compound; space group; case; method; remark; result
ordered W0.25Mo0.75S2; -; nanosheet, uniaxial ε = +1.5% along the shortest lattice translation; PET-MAD-S 1.6 (machine-learned potential); -; "energy relative to the unstrained cell 2.607 meV/atom; uniaxial stress, positive in tension 1.864 N/m"
FeCo3; Pmm2; (001)-plane biaxial strain: +1%, cell clamped out of plane; EAM (force field); -; "energy relative to the unstrained cell 2.706 meV/atom; mean in-plane stress, positive in tension 3.764 GPa"
AgCuAu2Sn2; Immm; +2% biaxial strain in the (010) plane, other dimensions held; PBE; doubtful; energy relative to the unstrained cell 8.068 meV/atom
GeSi3C3Sn; C2; +3% biaxial strain in the (001) plane; PBEsol; -; "energy relative to the unstrained cell 20.92 meV/atom; mean in-plane stress, positive in tension 7.930 GPa"
AgInAu2Sn; P3m1; (10-10)-plane biaxial strain: +2.4%, cell clamped out of plane; PBE; doubtful; energy relative to the unstrained cell 9.209 meV/atom
Li2TaNbO6; R3; +2.4% isotropic strain within the (0001) plane; PET-OMAD-S (machine-learned potential); -; "energy relative to the unstrained cell 7.599 meV/atom; mean in-plane stress, positive in tension 4.606 GPa"
TiV2NbO8; Cmmm; (100)-plane biaxial strain: +2.4%, cell clamped out of plane; MACE-MPA-0 (machine-learned potential); -; "energy relative to the unstrained cell 17.57 meV/atom; mean in-plane stress, positive in tension 10.02 GPa"
Sn3PbSe2Te2; I4/mmm; +1.5% isotropic strain within the (001) plane; optB88-vdW; -; "energy relative to the unstrained cell 5.201 meV/atom; mean in-plane stress, positive in tension 1.710 GPa"